DFT results

Formula  Space group  Case  Functional  Remark  E$_{surf}$ [J m-2]
HfNi$_{2}$Si$_{2}$  I4/mmm  (100) slab, film 3.7 angstroms in thickness  PBEsol  -  2.31
RuIr$_{5}$  C2/m  (010) slab, film 16.2 angstroms in thickness  PET-OMat-S (machine-learned potential)  -  2.85
rhombohedral elemental antimony  -  (11-20) slab, film 8.7 angstroms in thickness  PBEsol  doubtful: it includes the strain energy of another functional's geometry  0.44
zircon-type calcium chromate(VI)  -  (110) slab, film 7.8 angstroms in thickness  PBE  doubtful  0.40
HfTiN$_{2}$  P4/mmm  (110) slab, film 6.5 angstroms in thickness  PBE  -  1.40
wolframite indium orthotantalate  -  (001) slab, film 7.8 angstroms in thickness  r²SCAN  -  1.58
MgCdZn$_{2}$O$_{4}$  Amm2  (010) slab, film 12.0 angstroms in thickness  r²SCAN+rVV10  -  2.76
Li$_{2}$NbBiO$_{6}$  R-3  (11-20) slab, film 5.2 angstroms in thickness  r²SCAN  -  0.98